With r2SCAN+D3(BJ)-ATM, we obtain for Be2Zn2TeSe3 (Pm) (remark: doubtful: it includes the strain energy of another functional's geometry) a mixing energy relative to BeZnTe2 and BeZnSe2 in the Pmc21 structure of 34.70 meV per atom.